Ga3Al5PAs7 [Pm], -1.6% axial strain in the [001] direction / GFN1-xTB (tight binding) / cell volume per atom 22 A^3/atom
In3Ga4AlAs8 [Pm], -1% biaxial strain parallel to (010) / DFT-r2SCAN / energy relative to the unstrained structure 2.240 meV atom⁻¹ / ⟨σ_∥⟩ (tension positive) -1.402 GPa
Ti2MnRu3 [P4/mmm] / PET-OMat-S (machine-learned potential) / bulk modulus 192 GPa
HfGe3O8 [P-1], ordering with P-1 symmetry, 41% of pairs unlike / DFT-r2SCAN / energy relative to the P2 ordering -0.652 meV atom⁻¹